Lu₂Fe₁₇ [R-3m] / BEEF-vdW (remark: doubtful: it includes the strain energy of another functional's geometry) / E_f: 0.0 eV per atom
Na₂TaBiSe₆ [R-3] / DFT (LDA) (remark: doubtful: it includes the strain energy of another functional's geometry) / E_f: -0.5 eV per atom
BaNiBr6 [R-3m] / DFT (r2SCAN) / E_f: -1.2 eV per atom
Ga2Ge2Te7 [C2/m] / r2SCAN-L (remark: doubtful: it includes the strain energy of another functional's geometry) / E_f: 0.0 eV per atom